Simulation summary

We ran hybrid DFT (HSE06) on the (1 0 0) surface of Hf3Te in No. 82 (slab thickness = 11.1 Å) and found that its density of states within about 0.2 eV of the Fermi level is 0.590 states/eV per atom.